| Formula | System | Theory | Remark | Result |
|---|---|---|---|---|
| freestanding HfO2 membrane with (101) faces and 6 cation layers, derived from the polar oIII polymorph (Pca2_1) | polar axis c, with 3 H2O taken up on each face and 1 × (H⁺ taken off on the positive face and H⁺ added on the negative face) per 36 Å² cell | r2SCAN+rVV10 | not checked against measurements | interlayer separation Δz between cation planes 1 and 2 (plane 1 at the positive polar surface) 1.635 Å; interlayer separation Δz between cation planes 2 and 3 (plane 1 at the positive polar surface) 1.899 Å; interlayer separation Δz between cation planes 3 and 4 (plane 1 at the positive polar surface) 1.771 Å; interlayer separation Δz between cation planes 4 and 5 (plane 1 at the positive polar surface) 1.832 Å; interlayer separation Δz between cation planes 5 and 6 (plane 1 at the positive polar surface) 1.778 Å |
| freestanding (-111)-oriented monoclinic ZrO2 (P21/c) thin film with a thickness of 5 cation layers | with 5 H2O taken up on each face per 44 Å² cell | r2SCAN+rVV10 | not checked against measurements | interlayer spacing between cation layers 1 and 2 (numbered from the surface, averaged over both faces) 3.157 Å; interlayer spacing between cation layers 2 and 3 (numbered from the surface, averaged over both faces) 3.170 Å |
| freestanding (101)-oriented tetragonal Hf0.5Zr0.5O2 (P42/nmc) thin film with a thickness of 2 cation layers | indexed on a 3.6 × 3.6 × 5.2 Å cell, Hf and Zr in alternate planes, with 4 H2O taken up on each face per 45 Å² cell | r2SCAN+rVV10 | not checked against measurements | interlayer spacing between cation layers 1 and 2 (numbered from the surface, averaged over both faces) 3.061 Å |
| isolated TiO2(100) slab of 6 cation layers cleaved from bulk anatase (I41/amd) | bare | r2SCAN+rVV10 | not checked against measurements | interlayer spacing between cation layers 1 and 2 (numbered from the surface, averaged over both faces) 1.585 Å; interlayer spacing between cation layers 2 and 3 (numbered from the surface, averaged over both faces) 2.159 Å; interlayer spacing between cation layers 3 and 4 (numbered from the surface, averaged over both faces) 1.654 Å |
| freestanding (0001)-oriented film of wurtzite ZnO (P63mc, 6 cation layers thick) | 2×2 cell, with 2 × (F⁻ added on the positive face and H⁺ added on the negative face) per 36 Å² cell | r2SCAN+rVV10 | not checked against measurements | interlayer separation Δz between cation planes 1 and 2 (plane 1 at the positive polar surface) 2.604 Å; interlayer separation Δz between cation planes 2 and 3 (plane 1 at the positive polar surface) 2.606 Å; interlayer separation Δz between cation planes 3 and 4 (plane 1 at the positive polar surface) 2.609 Å; interlayer separation Δz between cation planes 4 and 5 (plane 1 at the positive polar surface) 2.607 Å; interlayer separation Δz between cation planes 5 and 6 (plane 1 at the positive polar surface) 2.614 Å |